Sc5RuPd4 [P4/mmm]; PBEsol; E_form: -0.85 eV/atom
BaSrAg2P2 [P-3m1], germanium-for-phosphorus substitution, 1 in 8; r2SCAN (remark: doubtful: the moment doesn't fit the electron count, so bands are partly filled on this k-mesh); total spin magnetic moment of the cell: 0.537 Bohr magnetons; max. atomic spin moment ms: 0.095 Bohr magnetons
FrNa2Bi [Pmmn], (100) facet, 8.2 Å film; r2SCAN; electron affinity: 2.98 eV
In2TeSe [P-3m1], sheet, 2 layers; MACE-MPA-0+D3(BJ) (machine-learned potential); cleavage energy: 0.24 J m-2
K2SiP2 [Ibam]; r2SCAN; B0: 27 GPa
RhPt2Ni2Al5, film with its surfaces parallel to the (110) planes, about 8 Å thick (on the ordered crystal's own axes), with Ag for the outermost Pt; HSE06; work function: 4.76 eV
MgHf2C [R-3m]; PBEsol; calculated bandgap energy: 0.00 eV
NaLiBeGeSe4 [I-4]; vdW-DF3-opt2; V/N: 22.8 Å³/atom